[LAK on r2SCAN geometries] amorphous mixed oxide of indium, gallium and zinc in the atomic proportions 2:1:1, In atom (neighbours O at 2.12, 2.22, 2.23, 2.26, 2.31 and 2.31 Å; nearest metal Zn at 3.17 Å; 4.57 Å from the defect) at an O vacancy (charge +1; the missing O was bonded to 3 In and 1 Ga; nearest metals In at 1.9 Å, In at 2.0 Å, Ga at 2.4 Å, In at 2.8 Å and Zn at 3.3 Å) (remark: a learned potential made the glass; it may ionize in a larger cell; this form is never the stable one in HSE06): s-orbital spin population in the atom's PAW sphere = 0.005 electrons, on-site p spin magnetisation within the PAW radius = 0.002 electrons, spin-up minus spin-down d occupation in the atom's PAW sphere = 0.001 electrons
[hybrid DFT (HSE06)] an O vacancy near the interface of amorphous Al2O3 on amorphous InGaZnO4, 5.1 Å into the amorphous InGaZnO4 from interface 2, at a site bonded to 2 In + 2 Zn (remark: one site in one model; this method missed its lab check): A_iso(115In) of the atom with the highest spin population, q = +1 = 1230.5 MHz
[r2SCAN+rVV10] Pb adatom on a free-standing 1H-WS₂ monolayer with two neighbouring V_S2 column vacancies, top and bottom S missing in each (remark: not checked against measurements): trans-sheet penetration energy barrier measured from the as-landed position = 4.33 eV
[r2SCAN on r2SCAN+rVV10 geometries] Ir(111), with a quarter layer of O in fcc hollows (2×2), C atom (bonded to O and Mo, and to O of the surface) of intact adsorbed Mo(CO)6, coverage 0.98 per nm² (remark: partly dissociated, with a bond stretched by over 18%; at best metastable, as a reacted form is lower; a bond of the surface opens): C Bader charge (ground state) = 1.58 e, atoms-in-molecules (AIM) charge on C with the core vacancy present and its charge counted = 0.57 e, adsorbate's uptake of Bader electrons in response to core ionisation (overstates the charge transfer) = 1.41
[DFT-LDA] charge-compensated Fe-doped tetragonal Hf₀.₅Zr₀.₅O₂ (P42/nmc) with Fe on 18.8% of cation sites and vacancies on 4.69% of O sites, zero stress, one Hf₁₃Zr₁₃Fe₆O₆₁ special quasirandom structure (SQS) (remark: not checked against measurements): smallest pseudocubic lattice constant = 5.010 angstrom, intermediate pseudocubic lattice constant = 5.021 angstrom, max(a_pc, b_pc, c_pc) = 5.078 angstrom
[r2SCAN+rVV10] single adsorbed ruthenium atom on (100)-oriented copper strained 3% in biaxial tension: d_TS(ad–Cu), shortest, lowest-barrier hop = 2.34 angstrom, height h at the TS of the most favorable hop, above the top atom of the clean surface = 1.68 angstrom, Bader charge at the transition state for the most favourable hop = 0.06 e, magnitude of the adatom's Hirshfeld spin moment at the transition state of the lowest-barrier hop = 2.58 μ_B
[HSE06 ΔSCF on r2SCAN geometries] InGaZnO₄ (amorphous), In atom (with a share of the trapped electrons; neighbours O at 2.15, 2.21, 2.30 and 2.33 Å; nearest metal Zn at 2.58 Å; 1.74 Å from the defect) at an O vacancy (charge 0; the missing O was bonded to 2 In and 2 Zn; nearest metals In at 1.7 Å, Zn at 1.8 Å, In at 2.4 Å, Ga at 3.0 Å and Zn at 3.5 Å) (remark: not checked against measurements; a learned potential made the glass; includes a lasting rearrangement of the glass): In 3d core-level shift (CLS) from the mean In binding energy in the pristine film = -0.80 eV
[DFT (r2SCAN)] non-crystalline In-Zn oxide of metal composition In:Zn = 1:1, O atom (bonded to 3 In and 1 Zn at 1.97 to 2.22 Å), quenched, defect-free, sample ID 3 (remark: such values missed their lab check; a learned potential made the glass): C_Q(¹⁷O) = -1.88 MHz, EFG tensor asymmetry = 0.53
[rev-vdW-DF2] SiFI_ads → SiF_ads + I_ads on silicon-terminated TiSi₂(111) with the C54 structure (remark: the saddle has no imaginary mode on a rigid slab): r(Si···I) of the scissile bond in the transition structure = 2.82 angstrom, net adsorbate charge at the transition state from Bader analysis = -0.45 e, zero-point energy correction to the forward activation energy = -0.01 eV
[DFT (PBEsol)] Cr3Si (Pm-3n), randomly placed Si atoms on Cr sites, 6.2 per 100 lattice sites, or 8% of the Cr sites: theoretical density = 6.61 g cm⁻³, volume dilatation referred to a perfect lattice of as many sites (uncertain by no less than 0.5 percentage points) = 0.9 %
[PBEsol + Kubo-Greenwood] Al₃Sc (Pm-3m), H atoms dispersed at random in the lattice interstices, 2.9 defects per 100 lattice sites, starting position selected by DFT screening, no phonons, orientationally averaged (remark: not checked against measurements; the extrapolation to zero broadening is over 20% unsure; the interstitials may not be on their most stable site; another site could change it twofold or more): ρ_res = 5.6 μΩ cm, residual resistivity per unit defect concentration = 1.9 μΩ cm per % of sites
[DFT (r2SCAN)] one H atom captured in an O vacancy in a-InGaZnO_x (In:Ga:Zn = 2:1:3), q = +1, d(H–Zn) = 1.69 Å, d(H–In) = 1.96 Å, d_min(H···O) = 2.78 Å (remark: a learned potential made the glass; this method's wavenumbers just missed their lab check): highest hydrogen mode frequency, harmonic = 1342 cm^-1, Bader charge on H = -0.44 e
[DFT (r2SCAN)] rutile GeO₂, arsenic replacing oxygen (As_{O}): d_NN(As–Ge) at q = 0 = 2.18 angstrom, off-center displacement of As (charge state 0) = 0.42 angstrom, d_NN(As–Ge) at q = -1 = 2.18 angstrom, off-center displacement of As (charge state -1) = 0.66 angstrom
[r2SCAN+rVV10] α-cristobalite SiO2(101) with 4.9 Si-H per nm², etch step (*O)3SiH + H2O(g) → (*O)3Si(OH) + H2(g) (H2O replacing H), 1.63 nm² surface cell: E_HOMO − E_vac of the slab (after the step, any gaseous product desorbed) = -8.06 eV, lowest unoccupied energy level of the slab relative to vacuum after the reaction step and removal of any gaseous product = -0.76 eV, post-reaction outward dipole of the simulation cell minus that of the pre-reaction surface (any gas-phase product excluded) = 0.04 e Å
[one-shot HSE06 on r2SCAN+rVV10 orbitals and geometries] a free-standing (001) film of 6 cation layers cut from polar orthorhombic (Pca21) ZrO2, polar axis c, 1×2 cell, with 3 × (OH⁻ added on the positive face and H⁺ added on the negative face) per 53 Å² cell (remark: not checked against measurements): parent-crystal ΔE vs. bulk monoclinic (P21/c) = 62.4 meV per cation
[ωB97M-V//r2SCAN+rVV10] amorphous Al₂O₃ with 7.2 OH/nm², reaction O-H* + Hf(NMe2)4 → O-Hf(NMe2)3* + HNMe2 (Hf(NMe2)4 = tetrakis(dimethylamido)hafnium) at a full inhibitor layer of ethanol (bound by EtOH + OH* → C2H5O* + H2O; 5.4 per nm²), 1.11 nm² supercell (remark: not checked against measurements; a surface atom is drawn up, over an unknown barrier; from a constrained structure, not a true saddle; one patch of a glass that a learned potential made; the slab has a lower form; the top may be a constrained point on the way into the layer): transition-state energy referenced to the reactants at infinite separation = 0.28 eV